Simulation summary

1. a-GaZnO (Ga:Zn = 1:5), O atom (bonded to 4 Zn; to 5 Zn without the defect; 3.37 Å from the defect) at interstitial H (charge +1; as a hydroxyl; nearest metals Ga at 2.4 Å, Zn at 2.4 Å, Zn at 2.5 Å, Ga at 2.6 Å and Zn at 2.7 Å): r2SCAN meta-GGA (remark: not checked against measurements; a learned potential made the glass; without the cell's charged background, about 0.2 eV higher per unit of positive charge; with the core hole its sign may differ) initial-state O 1s binding-energy shift (relative to its element's mean in the defect-free film) -0.07 eV, initial-state O 1s binding-energy shift (relative to the same atom without the defect) -0.09 eV
2. GaAs (space group F-43m) doped with 3.4×10²⁰ cm⁻³ B occupying 1.56% of the Ga sublattice, regularly spaced neutral dopants, constrained to the pristine r2SCAN cell: r2SCAN meta-GGA (remark: not checked against measurements) calculated change in the band gap from the dopants' lattice strain alone 0.058 eV
3. H atom transfer from adsorbed CH2 to the Al-terminated Ni2Al3(10-11) surface, leaving CH*: rev-vdW-DF2 (remark: this method missed its lab check) activation barrier from the adsorbed reactant 1.22 eV
4. substitutional Ga on an As site near the Al2O3/GaAs(001) interface with As-terminated GaAs, 6.5 Å into the GaAs from interface 2, the lower As-terminated (001) face of GaAs against Al2O3, at a site bonded to 4 Ga: HSE06 hybrid DFT (remark: one site in one model; one charge is only metastable; not converged with the cell's size; this method missed its lab check) transition level above valence band of GaAs (+1/0) -0.04 eV, transition level below conduction band of GaAs (+1/0) 1.29 eV, transition level above valence band of amorphous Al2O3 (+1/0) 3.65 eV, transition level below conduction band of amorphous Al2O3 (+1/0) 1.79 eV
5. HfO2:Na (Pca2₁, 6.25% cation-site substitution, 4.69% of O sites vacant for charge balance), cell relaxed to zero stress, single Hf30Na2O61 SQS, all units switched together via the tetragonal structure: r2SCAN meta-GGA (remark: the same calculation in r2SCAN+rVV10 missed its lab check; the tetragonal structure is distorted; real films switch at far lower fields) intrinsic coercive field from the path's steepest slope (forward) 10.6 MV/cm, intrinsic coercive field from the path's steepest slope (backward) 12.6 MV/cm
6. a single Co adatom on two layers of pseudomorphic Ag on Mo(110): transition-state theory on PBEsol with r2SCAN+rVV10's prefactor (remark: not checked against measurements; the added element's arrangement is assumed) rate per path of hopping in the second easiest direction (25 °C) 35000 s⁻¹, rate per path of hopping in the second easiest direction (100 °C) 1.4e+06 s⁻¹, rate per path of hopping in the second easiest direction (250 °C) 9.3e+07 s⁻¹, rate per path of hopping in the second easiest direction (400 °C) 9.5e+08 s⁻¹
7. unsupported 6-cation-layer slab model of the brookite TiO2 (111) surface, indexing cell: 9.2 × 5.4 × 5.1 Å, adsorbates: none: PBEsol on r2SCAN+rVV10 geometries (remark: not checked against measurements) surface energy (mean of both faces) 0.89 J/m2, magnitude of the difference between its faces' vacuum levels 0.01 eV
8. α-cristobalite SiO2(101) with 4.9 single silanols per nm², reaction O-Zr(C5H5)(NMe2)2* + O → O-Zr(C5H5)(NMe2)(NMeCH2)* + OH (hydrogen abstraction by a radical; following O-H* + ZrCp(NMe2)3 → O-Zr(C5H5)(NMe2)2* + HNMe2; the grafted Zr is bonded to one O of the surface), 1.63 nm² cell: r2SCAN+rVV10 change in the cell's outward dipole (after the step, with any gaseous product gone, from the surface before the step) -0.03 e Å